Computed values

Within PBEsol, CuSn (P6/mmm, hexagonal) (+1.2% equibiaxial strain in (0001)) is found to have a length of lattice vector a of 5.412 Å, a c of 4.470 Å, a mass per unit volume of 8.007 g/cm^3, a mean distance to the closest neighbouring atom of 2.713 Å, a shortest Sn nearest-neighbour distance of 2.706 Å and a d_max from Sn to its first coordination shell of 3.125 Å.
Within SevenNet-0 (machine-learned potential), HfRuMoN3 (I4mm, tetragonal) (at 16 GPa) is found to have a mean atomic volume of 10.3 Å^3/atom.
Pb2SnTiO6 (P4mm, tetragonal) was studied in PBE, where its me* equals 0.46 m_0.
Ba2HfRuO6 (Fm-3m) was studied in HSE06, where its highest spin moment of any atom equals 1.479 Bohr magnetons.